a-Ge50Sn12Te38
functional: r²SCAN+rVV10
remark: a learned potential made the glass; this method failed its lab check; its conductivities tend to be low
Allen-Feldman thermal conductivity at room temperature: 0.183 W/(m K)
thermal diffusivity (300 K): 0.134 mm²/s

amorphous H50N18Si17C15 at 1.943 g/cm³
functional: r²SCAN+rVV10
remark: a learned potential made the glass; this method failed its lab check; its conductivities tend to be low
Allen-Feldman thermal conductivity at room temperature: 0.782 W/(m K)
thermal diffusivity (300 K): 0.375 mm²/s

a-Si0.88Zr0.12O0.24N1.173
functional: r²SCAN+rVV10
remark: a learned potential made the glass; this method failed its lab check; its conductivities tend to be low
Allen-Feldman thermal conductivity at room temperature: 1.13 W/(m K)
thermal diffusivity (300 K): 0.549 mm²/s

a-Al0.8Ca0.2O1.298N0.068
functional: r²SCAN+rVV10
remark: a learned potential made the glass; this method failed its lab check; its conductivities tend to be low
Allen-Feldman thermal conductivity at room temperature: 1.26 W/(m K)
thermal diffusivity (300 K): 0.543 mm²/s

a-Si0.68Ca0.32O1.16N0.347
functional: r²SCAN+rVV10
remark: a learned potential made the glass; this method failed its lab check; its conductivities tend to be low
Allen-Feldman thermal conductivity at room temperature: 0.890 W/(m K)
thermal diffusivity (300 K): 0.452 mm²/s

a-C64H26B10 (2.076 g/cm3)
functional: r²SCAN+rVV10
remark: a learned potential made the glass; this method failed its lab check; its conductivities tend to be low
Allen-Feldman thermal conductivity at room temperature: 1.43 W/(m K)
thermal diffusivity (300 K): 0.754 mm²/s

amorphous 40.2Al2O3-23.8Y2O3-36.1HfO2 (mol%)
functional: r²SCAN+rVV10
remark: a learned potential made the glass; this method failed its lab check; its conductivities tend to be low
Allen-Feldman thermal conductivity at room temperature: 0.872 W/(m K)
thermal diffusivity (300 K): 0.363 mm²/s

amorphous 88.3SiO2-11.7P2O5 (mol%)
functional: r²SCAN+rVV10
remark: a learned potential made the glass; this method failed its lab check; its conductivities tend to be low
Allen-Feldman thermal conductivity at room temperature: 0.919 W/(m K)
thermal diffusivity (300 K): 0.531 mm²/s

Hf₁₇.₆La₇.₆Zr₆.₁Al₄.₇O₆₀.₁N₃.₈ glass
functional: r²SCAN+rVV10
remark: a learned potential made the glass; this method failed its lab check; its conductivities tend to be low
Allen-Feldman thermal conductivity at room temperature: 0.770 W/(m K)
thermal diffusivity (300 K): 0.327 mm²/s

a-C57N19Si16B8 (2.788 g/cm3)
functional: r²SCAN+rVV10
remark: a learned potential made the glass; the alloy has partly unmixed; this method failed its lab check; its conductivities tend to be low
Allen-Feldman thermal conductivity at room temperature: 1.58 W/(m K)
thermal diffusivity (300 K): 0.766 mm²/s

amorphous Ga22Te53S25
functional: r²SCAN+rVV10
remark: a learned potential made the glass; the alloy has partly unmixed; this method failed its lab check; its conductivities tend to be low
Allen-Feldman thermal conductivity at room temperature: 0.138 W/(m K)
thermal diffusivity (300 K): 0.109 mm²/s

amorphous 47.9TiO2-19.8Al2O3-32.3HfO2 (mol%)
functional: r²SCAN+rVV10
remark: a learned potential made the glass; this method failed its lab check; its conductivities tend to be low
Allen-Feldman thermal conductivity at room temperature: 1.02 W/(m K)
thermal diffusivity (300 K): 0.401 mm²/s

amorphous Si76Zr24 oxynitride with 25% N
functional: r²SCAN+rVV10
remark: a learned potential made the glass; this method failed its lab check; its conductivities tend to be low
Allen-Feldman thermal conductivity at room temperature: 0.816 W/(m K)
thermal diffusivity (300 K): 0.425 mm²/s

amorphous 74.3HfO2-14.3Ta2O5-11.4ZrO2 (mol%)
functional: r²SCAN+rVV10
remark: a learned potential made the glass; this method failed its lab check; its conductivities tend to be low
Allen-Feldman thermal conductivity at room temperature: 0.821 W/(m K)
thermal diffusivity (300 K): 0.326 mm²/s

a-Si40N50H10 (2.869 g/cm3)
functional: r²SCAN+rVV10
remark: a learned potential made the glass; this method failed its lab check; its conductivities tend to be low
Allen-Feldman thermal conductivity at room temperature: 1.36 W/(m K)
thermal diffusivity (300 K): 0.654 mm²/s

a-Ge50Sb20Te30
functional: r²SCAN+rVV10
remark: a learned potential made the glass; this method failed its lab check; its conductivities tend to be low
Allen-Feldman thermal conductivity at room temperature: 0.178 W/(m K)
thermal diffusivity (300 K): 0.132 mm²/s